First-principles data

[r2SCAN+U] beta-NiC₂O₄: maximum phonon frequency = 1750 cm-1, highest zone-center longitudinal optical phonon frequency = 1750 cm-1, average phonon frequency = 628 cm-1, Debye temperature θD from the average phonon frequency = 1204 K, largest frequency gap in the phonon band structure = 402 cm-1, zero-point energy (ZPE) = 116.7 meV atom⁻¹